Simulation summary

We ran r²SCAN+rVV10 on orthorhombic Mg3TeSe2 (Immm) and found that its formation energy is -1.28 eV/atom.
When tetragonal CsPa6Te2 (I4/mmm) is calculated with r²SCAN+rVV10, the formation energy is -0.42 eV/atom.